Compound  Case  Functional  Remark  Result
InGaZnO4 quenched into the amorphous state at 270 K ps⁻¹  O atom (bonded to 3 Ga at 1.85 to 2.02 Å), pristine, quenched model 4  LAK on r2SCAN geometries  such values missed their lab check; a learned potential made the glass  ¹⁷O quadrupole coupling C_Q (eQV_zz/h) 4.23 MHz
amorphous In-Ga-Zn-O (In:Ga:Zn = 1:3:2)  O atom (bonded to 1 In, 2 Ga and 1 Zn; 2.23 Å from the defect) at an O vacancy holding one H (charge -1; as H on metal; the missing O was bonded to 3 Ga and 1 Zn; nearest metals Ga at 2.0 Å, Ga at 2.2 Å, Ga at 2.4 Å, Zn at 2.4 Å and Ga at 3.0 Å)  r²SCAN  such values missed their lab check; a learned potential made the glass; it may ionize in a larger cell; metals trap two of the electrons, and in HSE06 such forms are almost never as stable as charge +1; includes a lasting rearrangement of the glass  ¹⁷O quadrupole coupling C_Q (eQV_zz/h) -2.83 MHz; quadrupolar asymmetry 0.62
amorphous In-Ga-Zn oxide (In:Ga:Zn = 2:1:1)  O atom (bonded to 1 In, 1 Ga and 1 Zn at 1.83 to 2.12 Å), defect-free, quenched sample 5  r²SCAN  such values missed their lab check; a learned potential made the glass  ¹⁷O quadrupole coupling C_Q (eQV_zz/h) 4.18 MHz; quadrupolar asymmetry 0.30
amorphous In-Ga-Zn-O (In:Ga:Zn = 2:2:1)  O atom (bonded to 1 In and 2 Ga; 3.17 Å from the defect) at interstitial H (charge -1; as a hydroxyl; nearest metals Ga at 2.5 Å, In at 2.7 Å, Ga at 3.2 Å, In at 3.2 Å and Ga at 3.5 Å)  LAK on r2SCAN geometries  such values missed their lab check; a learned potential made the glass; it may ionize in a larger cell; metals trap two of the electrons, and in HSE06 such forms are almost never as stable as charge +1; includes a lasting rearrangement of the glass  ¹⁷O quadrupole coupling C_Q (eQV_zz/h) 5.09 MHz
glassy In2O3  O atom (bonded to 4 In at 2.09 to 2.46 Å), pristine, quenched model 2  r²SCAN  such values missed their lab check; a learned potential made the glass  ¹⁷O quadrupole coupling C_Q (eQV_zz/h) -3.12 MHz; quadrupolar asymmetry 0.86
amorphous In-Ga-Zn-O (In:Ga:Zn = 3:1:2)  O atom (bonded to 1 In, 1 Ga and 1 Zn; 3.29 Å from the defect) at an O vacancy holding two H (charge +2; as one H on metal and a hydroxyl; the missing O was bonded to 4 In; nearest metals In at 2.0 Å, In at 2.2 Å, In at 2.3 Å, In at 2.5 Å and Ga at 3.5 Å)  HSE06 on r2SCAN geometries  such values missed their lab check; a learned potential made the glass; includes a lasting rearrangement of the glass  ¹⁷O quadrupole coupling C_Q (eQV_zz/h) 5.23 MHz
amorphous In-Ga-Zn-O (In:Ga:Zn = 4:2:3)  O atom (bonded to 3 In; 3.51 Å from the defect) at interstitial H (charge -1; as a hydroxyl; nearest metals Zn at 2.7 Å, Ga at 2.7 Å, Zn at 2.7 Å, In at 2.8 Å and In at 3.0 Å)  HSE06 on r2SCAN geometries  such values missed their lab check; a learned potential made the glass; metals trap two of the electrons, and in HSE06 such forms are almost never as stable as charge +1; includes a lasting rearrangement of the glass  ¹⁷O quadrupole coupling C_Q (eQV_zz/h) 5.84 MHz
amorphous In-Ga-Zn-O (In:Ga:Zn = 1:4:1)  O atom (bonded to 3 Ga; 3.62 Å from the defect) at interstitial H (charge +1; as a hydroxyl; nearest metals In at 2.4 Å, Ga at 2.5 Å, Ga at 2.6 Å, Ga at 2.8 Å and Ga at 3.0 Å)  HSE06 on r2SCAN geometries  such values missed their lab check; a learned potential made the glass  ¹⁷O quadrupole coupling C_Q (eQV_zz/h) 5.60 MHz
amorphous In-Ga-Zn oxide (In:Ga:Zn = 1:3:6)  O atom (bonded to 1 In and 2 Zn; 3.29 Å from the defect) at an O vacancy (charge 0; the missing O was bonded to 1 Ga and 2 Zn; nearest metals Zn at 1.6 Å, Ga at 1.6 Å, Zn at 2.2 Å, Zn at 2.6 Å and Ga at 3.3 Å)  LAK on r2SCAN geometries  such values missed their lab check; a learned potential made the glass  ¹⁷O quadrupole coupling C_Q (eQV_zz/h) 4.30 MHz
amorphous In-Ga-Zn-O (In:Ga:Zn = 3:2:1)  O atom (bonded to 3 In; 3.78 Å from the defect) at an O vacancy (charge +2; the missing O was bonded to 2 In and 1 Ga; nearest metals In at 2.0 Å, In at 2.4 Å, Ga at 2.6 Å, Ga at 3.0 Å and Ga at 3.4 Å)  HSE06 on r2SCAN geometries  such values missed their lab check; a learned potential made the glass  ¹⁷O quadrupole coupling C_Q (eQV_zz/h) 5.16 MHz